Computed values

[MACE-MPA-0 (machine-learned potential)] Pb2CdSe2Te (space group Immm): energy of formation = -0.47 eV per atom